{"compound": "CuAl2-type dimanganese boride", "method": "r²SCAN", "bulk elastic modulus [GPa]": 218}
{"compound": "Li3TiV2O6", "space_group": "P-1", "method": "HSE", "theoretical E_gap [eV]": 0.94}
{"compound": "YAu", "space_group": "No. 63", "method": "r²SCAN", "remark": "metallic, and in good metals electrons carry most of the heat", "Wiedemann-Franz electronic thermal conductivity κel at room temperature in PBEsol with spin-orbit coupling [W m-1 K-1]": 23, "B/G": 5.05, "longitudinal speed of sound [km s⁻¹]": 3.37, "transverse speed of sound [km s⁻¹]": 1.33, "Debye sound velocity vD [km s⁻¹]": 1.51, "characteristic Debye temperature Θ [K]": 156, "minimal lattice thermal conductivity (k_min) [W m-1 K-1]": 0.41}
{"compound": "La₂PdAl₂", "space_group": "No. 12", "method": "r²SCAN", "Re(ε) at 633 nm": -2.9, "optical dielectric constant (imaginary part, 633 nm)": 22}
{"compound": "RbKTcBr6", "space_group": "P-31c", "method": "r2SCAN+rVV10", "paramagnetic Curie–Weiss temperature [K]": -8.1}
{"compound": "CrZnAl₂", "space_group": "No. 119", "method": "r²SCAN", "magnitude of the Zn quadrupole coupling constant [MHz]": 6.06, "highest pure quadrupole resonance frequency of zinc [MHz]": 1.82}
{"compound": "BaPtSb", "space_group": "No. 194", "method": "r2SCAN+rVV10", "mean Bader charge on barium atoms [e]": 1.34, "mean Bader charge on platinum atoms [e]": -1.11, "mean Bader charge on antimony atoms [e]": -0.23}
{"compound": "TcAl6", "space_group": "Cmcm", "method": "r²SCAN", "ρ × λ (worst axis) [×10⁻¹⁶ Ω m²]": 47.0}
{"compound": "Co₂Zr₃B₂N₃", "space_group": "No. 139", "method": "r²SCAN", "ε2 at 3 eV excluding the intraband (Drude) term": 16, "ε2 at 5 eV excluding the intraband (Drude) term": 10}
{"compound": "Ta₃Rh₂Pt₃", "space_group": "No. 71", "method": "r²SCAN", "unscreened plasma frequency [eV]": 4.51, "√⟨v_F²⟩ [×10⁵ m/s]": 4.56, "interconnect figure of merit ρλ [×10⁻¹⁶ Ω m²]": 12.3, "minimum plasma frequency [eV]": 3.11, "maximum Drude plasma frequency [eV]": 5.29, "resistivity–mean free path product along the best axis [×10⁻¹⁶ Ω m²]": 9.91}
{"compound": "lithium cobalt arsenate (LiCoAsO₄)", "space_group": "No. 11", "method": "r2SCAN+U", "formation energy per atom [eV per atom]": -1.71}
{"compound": "Sr₃Al₈", "space_group": "No. 71", "method": "r²SCAN", "closest Al–Al contact distance [Å]": 2.61, "shortest Sr–Al bond length [Å]": 3.40}
{"compound": "BaPd₃Sn₂", "space_group": "No. 183", "method": "r²SCAN", "ε2 at 3 eV excluding the intraband (Drude) term": 7.6, "ε2 at 5 eV excluding the intraband (Drude) term": 7.6}
{"compound": "TlBi₂O₄Cl", "space_group": "No. 123", "method": "r²SCAN", "energy separation between the two highest valence bands [eV]": 0.29}
{"compound": "As₂Te₂O₉", "space_group": "No. 9", "method": "r²SCAN", "B/G": 1.60, "longitudinal speed of sound [km s⁻¹]": 4.42, "transverse speed of sound [km s⁻¹]": 2.58, "Debye sound velocity vD [km s⁻¹]": 2.86, "characteristic Debye temperature Θ [K]": 350, "minimal lattice thermal conductivity (k_min) [W m-1 K-1]": 0.90}
{"compound": "C₇H₆N₆O₂", "space_group": "No. 2", "method": "r2SCAN+rVV10", "bulk elastic modulus [GPa]": 18}
{"compound": "YbOsB₂", "space_group": "No. 62", "method": "r²SCAN", "volume dependence of the magnetic moment, ∂ln m/∂ln V": 5.26, "bulk modulus under hydrostatic loading [GPa]": 211}
{"compound": "Ba₂Sr₂Au₃", "space_group": "No. 199", "method": "r²SCAN", "shortest Ba–Au bond length [Å]": 3.20, "shortest Sr–Au bond length [Å]": 3.24}
{"compound": "NaPbCl₃", "space_group": "No. 63", "method": "r2SCAN shifted to the HSE06 gap + SOC", "direct absorption onset at α = 1 μm⁻¹ [eV]": 3.83, "theoretical absorption onset relative to the band gap [eV]": 0.31, "direct absorption onset at α = 10 μm⁻¹ [eV]": 4.04, "direct-transition absorption coefficient α(589 nm) [per μm]": 0.00, "theoretical maximum power conversion efficiency of a 0.5 μm thick solar cell from direct absorption [%]": 0.2}
{"compound": "VFePd₂", "space_group": "No. 123", "method": "r²SCAN", "ε2 at 3 eV excluding the intraband (Drude) term": 15, "ε2 at 5 eV excluding the intraband (Drude) term": 7.1}
{"compound": "CrGeWO₆", "space_group": "No. 102", "method": "r2SCAN + SOC", "Cr orbital magnetic moment (spin quantization axis along c) [μB]": -0.034, "W orbital magnetic moment (spin quantization axis along c) [μB]": -0.128, "orbital moment of Cr for a-axis magnetisation [μB]": -0.026, "orbital moment of W for a-axis magnetisation [μB]": -0.097}
{"compound": "HgIn₂NpBr₆", "space_group": "No. 146", "method": "r2SCAN+U", "Np 5f orbital occupancy per atom": 3.8, "occupied Np 5f band center relative to the valence band maximum [eV]": -2.00, "Br 4p orbital occupancy per atom": 5.3, "occupied Br 4p band center relative to the valence band maximum [eV]": -2.42}
{"compound": "YRu₆As₄", "space_group": "No. 187", "method": "r²SCAN", "ρ × λ (worst axis) [×10⁻¹⁶ Ω m²]": 36.2}
{"compound": "MgRhZn", "space_group": "No. 38", "method": "r²SCAN", "rhodium 4d density of states at the Fermi energy per eV per rhodium atom": 0.24, "zinc 3d density of states at the Fermi energy per eV per zinc atom": 0.007}